We ran r2SCAN meta-GGA on RuZrSc₂ (Imm2) and found that its ΔH_f is -0.37 eV atom⁻¹.
We ran r²SCAN+rVV10 on InNaI₂ (R3m) and found that its ΔH_f is -0.94 eV atom⁻¹.
We ran r²SCAN+rVV10 on PuO₅N (Imm2) and found that its ΔH_f is -1.68 eV atom⁻¹.
We ran r2SCAN meta-GGA on FeVGe (Ima2) and found that its ΔH_f is -0.20 eV atom⁻¹.
When RhSr₃Sb₂ (Pnma) is calculated with r²SCAN+rVV10, the ΔH_f is -1.00 eV atom⁻¹.
We ran r²SCAN+rVV10 on TlLi₂RbBr₆ (R3) and found that its ΔH_f is -1.29 eV atom⁻¹.
When ZnRu₅Zr₆ (Immm) is calculated with r2SCAN meta-GGA, the ΔH_f is -0.62 eV atom⁻¹.
When Ti₂CuBa₃O₈ (C2/m) is calculated with r2SCAN meta-GGA, the ΔH_f is -2.89 eV atom⁻¹.